DFT results

r²SCAN ΔSCF on r²SCAN+rVV10 geometries predicts that a C atom (in C4H15HfN2O3Si; bonded to 3 H and N; C-N 1.45 Å) of the adsorbed product of the step Hf-O-H* + SiH(NMe2)3 → Hf-O-SiH(NMe2)2* + HNMe2 (earlier: HfCl4 binds at O-H and loses Cl as HCl, then H2O replaces the grafted group's Cl with OH, releasing HCl (three times)) on (101)-oriented α-cristobalite SiO2 with a single-silanol surface concentration of 4.9 × 10¹⁴ cm⁻² (adsorption density 0.61 nm⁻²) (remark: not checked against measurements; the product may have lower forms) has a shift in carbon 1s binding energy from that of carbon bonded to 3 H and N in tris(dimethylamino)silane vapour of -0.10 eV, an initial-state C 1s binding-energy shift vs. C bound to 3 H and N in gas-phase tris(dimethylamino)silane (TDMAS) of 0.63 eV and a final-state (screening) part of the C 1s shift (relative to C bonded to 3 H and N in gaseous SiH(NMe2)3) of -0.73 eV.
DFT (r2SCAN) gives Ti in an interstitial position (Ti_i) in 4H-SiC (total magnetic moment 0 μB for q = +4 and 1 μB for q = +3) (remark: an unsure charge correction; one charge would lose its carrier to a band; such energies were too low in their lab check) a vertical transition energy for radiative electron capture, initial charge state +4 of 2.25 eV and a vertical photoionisation energy for hole release from charge state +4 of 0.36 eV.
HSE06-D3(BJ)//r²SCAN+rVV10 predicts that the reaction [C2H3O2]* + MoCl5 → Cl* + [C2H3O2]MoCl4 at a full inhibitor layer of acetic acid (bound by AcOH + NH2* → C2H3O2* + NH3; 4.3 per nm²) on a-Si3N4 slab terminated by NH2 (4.3 nm⁻²) and NH (4.3 nm⁻²) (A = 1.16 nm² per cell) (remark: not checked against measurements; an unconfirmed saddle; its edge-sharing tetrahedra may be unusually reactive; one patch of a glass that a learned potential made; the slab has a lower form) has an apparent barrier (transition state vs. separated reactants) of 1.29 eV and an activation barrier from the adsorbed state of 2.17 eV.
r²SCAN+rVV10 gives a free-standing (100) slab of antipolar orthorhombic (Pbca) HfO2 with 6 cation layers (Miller indices referred to a 10.0 × 5.2 × 5.0 Å cell, NH substituted for O, 1 per 26 Å² surface cell on each side) (remark: not checked against measurements) an effective coordination number (ECN) in cation layer 1 from the surface, top and bottom averaged of 5.1, an effective coordination number (ECN) in cation layer 2 from the surface, top and bottom averaged of 6.1 and an effective coordination number (ECN) in cation layer 3 from the surface, top and bottom averaged of 6.9.
CCSD(T)//ωB97X-D3(BJ) gives the dissociation of an isolated SiOF molecule into SiO and F⁻ upon capture of a free electron (remark: not checked against measurements) a thermochemical threshold at 0 K of 0.20 eV.
DFT (r2SCAN) gives C2/m β-Ga2O3 with 2.5% W substitution on the Ga sublattice (9.5×10²⁰ dopants/cm³) (periodic array of neutral dopants, site beside 6 O, at the undoped r2SCAN lattice, site symmetry m) (remark: not checked against measurements) a mean radius R_1 of the first coordination shell of W of 2.095 Å, a shortest bond length around W of 2.062 Å, a maximum nearest-neighbor (NN) distance d_max of W of 2.134 Å, a distance of W from the ideal lattice position of 0.03 Å, a net magnetisation per impurity atom of 2.92 μB and an average bond length of the replaced host atom before doping of 1.998 Å.
B2GP-PLYP-D3(BJ)//ωB97X-D3(BJ) predicts that the gas-phase dissociative electron attachment e⁻ + RhCp(CO)(py) → Rh(CO)(py) + Cp⁻ (py: pyridine) (remark: not checked against measurements) has a thermochemical threshold at 0 K of 1.40 eV.
rev-vdW-DF2 predicts that CO2 on bare CoSi2(111) terminated by a Si-Co-Si trilayer (coverage 0.91 × 10¹⁴ cm⁻², molecular state) has a shortest C-Co bond length between adsorbate and surface of 1.86 Å.
transition-state theory on r²SCAN+rVV10 gives the reaction Si-O + HCl → Si-Cl + H-O of one molecule with one Si-O bond in PSG with a cation fraction P/(P + Si) of 1/9 (model Si32P4O74) (one bond chosen for product stability, 1.63 Å long, coordination 4 O at the attacked Si and 2 Si at the leaving O, angle at that O 137°) (remark: not checked against measurements; the glass is a bond-switching model; may be several orders of magnitude too high; rough, as the saddle's unstable mode wasn't resolved; no tunnelling or back reaction) a log10 per-bond rate (s⁻¹, equilibrated with 1 bar of gas, 25 °C) of -34.2.
r²SCAN+rVV10 gives HfCp2Cl2 adsorbed on bare RuO2(110) (coverage 0.85 per nm², reacted: split into HfC10H10Cl (on O and Ru) and Cl (on Ru), 2 Hf-C and 1 Hf-Cl bonds opened) (remark: this method missed its lab check; the slab's magnetism is unchecked; the slab's magnetism is probably much exaggerated; other products may be lower) a reactive adsorption energy relative to the gas-phase molecule (negative = exothermic) of -2.84 eV.
PBE0-D3(BJ)//ωB97X-D3(BJ) predicts that the gas-phase dissociative ionization e⁻ + Nb(OEt)2 → Nb(OEt) + OEt⁺ (rearranged) + 2 e⁻ (remark: not checked against measurements) has a thermochemical threshold at 0 K of 11.36 eV.
PBE0-D3(BJ)/SMD//B3LYP-D4 gives the aqueous cleavage of the Ti-N bond of Ti(OH)3-NHTi(OH)3 (a cluster model of the oxidised surface of a nitride of Ti) by oxalic acid (explicit solvation by 3 further H2O, 1 mol dm⁻³ etchant, mechanism in which the metal first coordinates the new ligand) (remark: this method missed its lab check; includes the metal's uptake of water; the metal may hold too few waters; forms with a further bridge, which can be much lower, were left out) a free energy of the pre-reaction complex with respect to the isolated reactants at 25 °C of -14.9 kJ mol⁻¹, a ΔG‡(TS1) vs. separated reactants (Ti–O formation + H transfer, 25 °C) of -3.4 kJ mol⁻¹, a ΔG for forming the first intermediate, with the bond unbroken and a new non-water ligand on the metal, from the separate reactants at 25 °C of -32.1 kJ mol⁻¹, a G(TS2) − ΣG(isolated reactants) for the Ti–O bond-forming step at 25 °C of -19.6 kJ mol⁻¹, a ΔG of the second intermediate vs. separated reactants (bond intact, new ligand other than H2O on the metal, 25 °C) of -88.0 kJ mol⁻¹ and a free energy of the product complex with respect to the isolated reactants at 25 °C of -128.2 kJ mol⁻¹.
ωB97M-V//ωB97X-D3(BJ) predicts that the gas-phase dissociative ionization e⁻ + Zr(MeCp) → Zr + MeCp⁺ + 2 e⁻ (remark: not checked against measurements; a ground state's spin is unsure; an atom's spin-orbit lowering may be too small) has a thermochemical threshold at 0 K of 11.88 eV.
ωB97M-V//ωB97X-D3(BJ) predicts that the gas-phase dissociation MoO2Cl(NEtMe)⁺ → MoOCl(NEtMe)⁺ + O (remark: not checked against measurements; the ion is at best metastable) has a dissociation energy at 0 K of 4.77 eV.
rev-vdW-DF2//r²SCAN+rVV10 predicts that the reaction As (adatom) + Sb (top layer) → As (top layer) + Sb (adatom) (incorporation of an adatom) on clean antimony-terminated silicon (001) surface, 2×1 (A = 2.36 nm² per surface cell) (remark: not checked against measurements) has an incorporation energy (negative if favourable) of -0.48 eV.
optB88-vdW//rev-vdW-DF2 gives the reaction B2* → 2 B* on Al-terminated Al3Ti(110) (remark: not checked against measurements; the surface itself rearranges) an energy change of the surface reaction, each species adsorbed on its own of 1.77 eV.
r²SCAN + spin-orbit coupling + Boltzmann transport with a constant mean free path gives MgPd2 (Pnma) (r2SCAN structure, axes b < a < c) (remark: not checked against measurements) a relative resistivity change in a transverse magnetic field (orbital effect, averaged over three axes, B times mean free path of 100 T nm) of 3.0 %, a relative resistivity change in a transverse magnetic field (orbital effect, averaged over three axes, B times mean free path of 1000 T nm) of 60 %, an orbital contribution to the longitudinal magnetoresistance at Bλ = 100 T nm, averaged over x, y and z of 1.0 % and an orbital contribution to the longitudinal magnetoresistance at Bλ = 1000 T nm, averaged over x, y and z of 14 %.
ωB97M-V/SMD//B3LYP-D4 with 12 explicit outer waters predicts that the dissociation of [Co(C5H7O2)(H2O)4]⁺ into [Co(C5H7O2)(OH)(H2O)3] and H⁺ in aqueous solution (ligand, in any protonation state: acetylacetonate) (remark: this method missed its lab check; the method's mean absolute error on like measurements is 1.6 log units) has a pKa value at 25 °C of 7.1 and a standard reaction free energy ΔG° at 25 °C of 40.4 kJ mol⁻¹.
HSE06 ΔSCF on r²SCAN geometries predicts that H in an interstitial position complexed with S replacing N (H_i–S_N) in GaN (charge 0, atom: N with 4 Ga at 1.91 to 1.97 Å, 2.4 Å from the defect) (remark: such values missed their lab check) has a N 1s core-level shift relative to the perfect crystal of -0.40 eV.
DFT (r2SCAN) gives P on the Ni site at the coincidence interface between NiAl(110) and O-terminated α-quartz SiO2(0001) (solute coverage 1 atom per 1.74 nm², 15:8 coincidence cell, 30° rotation, SiO2 strained 2.9% and 0.8%) (remark: this method missed its lab check; an idealized interface, with no sites tried inside the SiO2; the partner has distorted; the fracture surfaces are metastable; the conductor would break within itself first; the bare oxygen-rich face may have a lower form) a ΔW_sep per solute atom (Rice-Wang), solute on the NiAl fracture surface, negative for embrittlement of -0.17 eV and a solute-induced change in the work of separation per unit area, with the solute left on the NiAl fracture surface of -0.02 J/m^2.
PBEsol on r²SCAN+rVV10 geometries gives an unsupported (-111) nanosheet comprising 5 cationic layers of m-ZrO2 (P21/c) (NH-for-O exchange at a coverage of 2 per 44 Å² on each surface) (remark: not checked against measurements) an E_surf (mean of both faces, relative to the crystal and free NH3 and H2O at 0 K) of 1.73 J/m^2, an E_form referenced to monoclinic P21/c bulk and free molecular NH3 and H2O at 0 K of 480.3 meV per cation and a reaction energy relative to the bare film per O replaced by NH, with NH3 consumed and H2O released (negative if favorable) of 0.903 eV.
DFT (r2SCAN) gives an O atom (bonded to 1 In and 3 Zn; 3.76 Å from the defect) at an O vacancy (charge +2; the missing O was bonded to 3 In and 1 Zn; nearest metals In at 2.0 Å, In at 2.2 Å, In at 2.6 Å, Zn at 2.8 Å and Zn at 2.9 Å) in a-InZnO (In:Zn = 1:3) (remark: such values missed their lab check; a learned potential made the glass; includes a lasting rearrangement of the glass) a C_Q(¹⁷O) of -2.81 MHz and a quadrupolar asymmetry of 0.81.
r²SCAN+rVV10 predicts that SiH3 on an otherwise clean Co(0001) surface (coverage 1.19 × 10¹⁴ cm⁻², molecular state) has a deformation energy of the substrate of 0.12 eV, a ΔE_def of the adsorbate of 0.76 eV, an interaction energy of the strained adsorbate and surface in the distortion/interaction analysis of -4.24 eV, a nonlocal dispersion contribution to the adsorption energy of -0.27 eV, an adsorption ΔZPE of 0.05 eV and a highest harmonic wavenumber of the adsorbate of 2211 cm⁻¹.
DFT (r2SCAN) gives an In atom (bonded to 6 O; to 5 O without the defect; 2.60 Å from the defect) at interstitial H (charge +1; as a hydroxyl; nearest metals Zn at 2.5 Å, Ga at 2.5 Å, In at 2.6 Å, Zn at 2.6 Å and In at 2.9 Å) in non-crystalline InGaZnO4 (remark: such values missed their lab check, which had only other elements; a learned potential made the glass; includes a lasting rearrangement of the glass) a ¹¹⁵In quadrupolar coupling constant C_Q of 364 MHz and a quadrupolar asymmetry of 0.42.
r²SCAN+rVV10 predicts that GaN (wurtzite), Sc content 33.3% of cation sites ((0001) film with ε_xx = ε_yy = +2% in the film plane, one Ga32Sc16N48 SQS supercell, all dipoles reversed together via the layered hexagonal structure) (remark: this method missed its lab check; real films switch at far lower fields) has an intrinsic coercive field for forward switching, from the steepest slope of the energy path of 19.1 MV/cm and a homogeneous-switching coercive field from the path's steepest slope, backward of 19.1 MV/cm.
optB88-vdW//r²SCAN+rVV10 gives the reaction MoCl5 → MoCl5* (between the inhibitors) at a full inhibitor layer of butanal (bound by butanal → C4H7O* + ½ H2; 5.9 per nm²) on bare Mo(110) (1.54 nm² cell) (remark: not checked against measurements; the inhibitors move aside, over an unknown barrier; the top may be a constrained point on the way into the layer) an apparent barrier (transition state vs. separated reactants) of -0.57 eV.
r²SCAN+rVV10 with PBEsol's Born charges and ε∞ gives a (001)-oriented TiO2/SnO2 superlattice in the rutile structure (alternating 2 and 2 cation planes, relaxed to zero stress, space group P-421m, ideal rutile axes with a ≤ b, single-domain response at constant strain and 0 K) (remark: this method missed its lab check; undoped rutile TiO2 comes out much too soft) an effective dielectric permittivity across the layers for a field swing of ±1 MV/cm of 25.0, an electric-field-induced polarisation along the stacking direction at 1 MV/cm of 2.13 μC/cm² and an energy-storage density W at E = 1 MV/cm (E ⊥ layers) of 1.06 J/cm³.
LAK + Boltzmann transport with a constant mean free path gives hexagonal Laves phase LaOs2 (r2SCAN-optimized geometry) (remark: not checked against measurements) a relative resistivity change in a transverse magnetic field (orbital effect, averaged over three axes, B times mean free path of 100 T nm) of 2.4 %, a relative resistivity change in a transverse magnetic field (orbital effect, averaged over three axes, B times mean free path of 1000 T nm) of 53 %, an orbital contribution to the longitudinal magnetoresistance at Bλ = 100 T nm, averaged over x, y and z of 0.84 % and an orbital contribution to the longitudinal magnetoresistance at Bλ = 1000 T nm, averaged over x, y and z of 11 %.
PBEsol + dilute-defect thermodynamics with r²SCAN vibrations predicts that Sc on the Si site (ScSi) in ScSi (No. 63) (remark: not checked against measurements) has a log10 c_eq (per lattice site) at 400 °C, stoichiometric composition of -29.7, a log10 of the equilibrium defect concentration per lattice site at 400 °C with 0.2 at.% excess Sc of -2.9 and a log10 of the equilibrium defect concentration per lattice site at 400 °C with 0.2 at.% excess Si of -44.7.
scalar-relativistic PBE0 predicts that a pair of neutral Ne and Kr atoms in vacuum (lowest electronic state found, head-on collision, vs. center-of-mass energy) (remark: the same calculation in r2SCAN missed its lab check on noble gases' repulsion below 80 eV) has an apsis of the collision at 1000 eV of 0.4515 Å and an apsis of the collision at 3000 eV of 0.2955 Å.
r²SCAN+rVV10 gives one chromium atom on an unsupported GaS monolayer with one sulfur vacancy on the upper side (landing site for approach from below) a Bader charge of Cr of 0.86 e, a Hirshfeld-partitioned spin magnetization on Cr of 4.52 μB, a total spin moment M_tot of 4 μB and a nearest-neighbor Cr–S distance of 2.47 Å.
optB88-vdW//rev-vdW-DF2 gives the reaction cyclo[C(CH2CH3)(O)CHCHCHCHCH]* → cyclo[C(CH2CH3)(O)CHCCHCHCH]* + H* on Ru(0001) (remark: the same calculation in rev-vdW-DF2 missed its lab check) a forward barrier E_a,fwd, referenced to the adsorbed reactant of 0.90 eV.